First-principles data

binary-encounter-Bethe (BEB) theory on G0W0 levels//ωB97X-D3(BJ) gives gaseous GeH2(CF3) (name: dihydrido(trifluoromethyl)germanium) (remark: not checked against measurements) a σ_ion (total, electron impact, 70 eV) of 8.77 Å², a σ_ion (total, electron impact, 100 eV) of 8.94 Å², a σ_ion (total, electron impact, 200 eV) of 7.65 Å², a σ_ion (total, electron impact, 500 eV) of 4.81 Å² and a σ_ion (total, electron impact, 1000 eV) of 3.01 Å².
binary-encounter-Bethe (BEB) theory on G0W0 levels//ωB97X-D3(BJ) gives gaseous GeH3(SMe) (name: (methanethiolato)germane) (remark: not checked against measurements) a σ_ion (total, electron impact, 70 eV) of 12.0 Å², a σ_ion (total, electron impact, 100 eV) of 11.2 Å², a σ_ion (total, electron impact, 200 eV) of 8.37 Å², a σ_ion (total, electron impact, 500 eV) of 4.67 Å² and a σ_ion (total, electron impact, 1000 eV) of 2.77 Å².
binary-encounter-Bethe (BEB) theory on Hartree-Fock orbitals with an ωB97M-V threshold gives gaseous WF5(NiPr2) (name: (diisopropylamido)pentafluorotungsten) (remark: not checked against measurements) a σ_ion (total, electron impact, 70 eV) of 22.8 Å², a σ_ion (total, electron impact, 100 eV) of 23.5 Å², a σ_ion (total, electron impact, 200 eV) of 20.3 Å², a σ_ion (total, electron impact, 500 eV) of 12.7 Å² and a σ_ion (total, electron impact, 1000 eV) of 7.95 Å².
binary-encounter-Bethe (BEB) theory on G0W0 levels//ωB97X-D3(BJ) predicts that gaseous P(OH)3 (name: trihydroxyphosphine) (remark: not checked against measurements) has a σ_ion (total, electron impact, 70 eV) of 8.87 Å², a σ_ion (total, electron impact, 100 eV) of 8.96 Å², a σ_ion (total, electron impact, 200 eV) of 7.52 Å², a σ_ion (total, electron impact, 500 eV) of 4.62 Å² and a σ_ion (total, electron impact, 1000 eV) of 2.85 Å².
binary-encounter-Bethe (BEB) theory on G0W0 levels//ωB97X-D3(BJ) gives gaseous In(MeCp) (name: (methylcyclopentadienyl)indium) (remark: not checked against measurements) a σ_ion (total, electron impact, 70 eV) of 20.0 Å², a σ_ion (total, electron impact, 100 eV) of 19.3 Å², a σ_ion (total, electron impact, 200 eV) of 15.3 Å², a σ_ion (total, electron impact, 500 eV) of 9.03 Å² and a σ_ion (total, electron impact, 1000 eV) of 5.51 Å².
binary-encounter-Bethe (BEB) theory on G0W0 levels//ωB97X-D3(BJ) predicts that gaseous InMe2Cl (name: chlorodimethylindium) (remark: not checked against measurements) has a σ_ion (total, electron impact, 70 eV) of 14.5 Å², a σ_ion (total, electron impact, 100 eV) of 14.0 Å², a σ_ion (total, electron impact, 200 eV) of 11.1 Å², a σ_ion (total, electron impact, 500 eV) of 6.61 Å² and a σ_ion (total, electron impact, 1000 eV) of 4.04 Å².
binary-encounter-Bethe (BEB) theory on G0W0 levels//ωB97X-D3(BJ) predicts that gaseous GeF(dmamp) (name: (1-dimethylamino-2-methyl-2-propoxo)fluorogermanium) (remark: not checked against measurements) has a σ_ion (total, electron impact, 70 eV) of 25.2 Å², a σ_ion (total, electron impact, 100 eV) of 24.8 Å², a σ_ion (total, electron impact, 200 eV) of 20.1 Å², a σ_ion (total, electron impact, 500 eV) of 12.0 Å² and a σ_ion (total, electron impact, 1000 eV) of 7.28 Å².
binary-encounter-Bethe (BEB) theory on G0W0 levels//ωB97X-D3(BJ) gives gaseous ScCl2(NEtMe) (name: dichloro(ethylmethylamido)scandium) (remark: not checked against measurements) a σ_ion (total, electron impact, 70 eV) of 21.8 Å², a σ_ion (total, electron impact, 100 eV) of 21.0 Å², a σ_ion (total, electron impact, 200 eV) of 16.5 Å², a σ_ion (total, electron impact, 500 eV) of 9.59 Å² and a σ_ion (total, electron impact, 1000 eV) of 5.79 Å².
binary-encounter-Bethe (BEB) theory on G0W0 levels//ωB97X-D3(BJ) gives gaseous PtMe3(OH) (name: hydroxotrimethylplatinum) (remark: not checked against measurements) a σ_ion (total, electron impact, 70 eV) of 19.3 Å², a σ_ion (total, electron impact, 100 eV) of 18.9 Å², a σ_ion (total, electron impact, 200 eV) of 15.2 Å², a σ_ion (total, electron impact, 500 eV) of 8.99 Å² and a σ_ion (total, electron impact, 1000 eV) of 5.47 Å².
binary-encounter-Bethe (BEB) theory on Hartree-Fock orbitals with an ωB97M-V threshold gives gaseous Co(EtCp)F (name: (ethylcyclopentadienyl)fluorocobalt) (remark: not checked against measurements; its ionization threshold is unsure) a σ_ion (total, electron impact, 70 eV) of 18.2 Å², a σ_ion (total, electron impact, 100 eV) of 18.2 Å², a σ_ion (total, electron impact, 200 eV) of 15.3 Å², a σ_ion (total, electron impact, 500 eV) of 9.44 Å² and a σ_ion (total, electron impact, 1000 eV) of 5.87 Å².
binary-encounter-Bethe (BEB) theory on G0W0 levels//ωB97X-D3(BJ) gives gaseous SiEt(NMe2) (name: (dimethylamido)(ethyl)silicon) (remark: not checked against measurements) a σ_ion (total, electron impact, 70 eV) of 18.6 Å², a σ_ion (total, electron impact, 100 eV) of 17.8 Å², a σ_ion (total, electron impact, 200 eV) of 13.7 Å², a σ_ion (total, electron impact, 500 eV) of 7.88 Å² and a σ_ion (total, electron impact, 1000 eV) of 4.73 Å².
binary-encounter-Bethe (BEB) theory on G0W0 levels//ωB97X-D3(BJ) predicts that gaseous GeH3(NMe2) (name: (dimethylamino)germane) (remark: not checked against measurements) has a σ_ion (total, electron impact, 70 eV) of 13.3 Å², a σ_ion (total, electron impact, 100 eV) of 12.7 Å², a σ_ion (total, electron impact, 200 eV) of 9.82 Å², a σ_ion (total, electron impact, 500 eV) of 5.64 Å² and a σ_ion (total, electron impact, 1000 eV) of 3.39 Å².
binary-encounter-Bethe (BEB) theory on G0W0 levels//ωB97X-D3(BJ) gives gaseous RhO (name: rhodium monoxide) (remark: not checked against measurements) a σ_ion (total, electron impact, 70 eV) of 8.54 Å², a σ_ion (total, electron impact, 100 eV) of 8.46 Å², a σ_ion (total, electron impact, 200 eV) of 7.04 Å², a σ_ion (total, electron impact, 500 eV) of 4.33 Å² and a σ_ion (total, electron impact, 1000 eV) of 2.67 Å².
binary-encounter-Bethe (BEB) theory on G0W0 levels//ωB97X-D3(BJ) predicts that gaseous IrCl(NH2) (name: amidochloroiridium) (remark: not checked against measurements; a ground state's spin is unsure) has a σ_ion (total, electron impact, 70 eV) of 13.4 Å², a σ_ion (total, electron impact, 100 eV) of 12.9 Å², a σ_ion (total, electron impact, 200 eV) of 10.2 Å², a σ_ion (total, electron impact, 500 eV) of 5.99 Å² and a σ_ion (total, electron impact, 1000 eV) of 3.63 Å².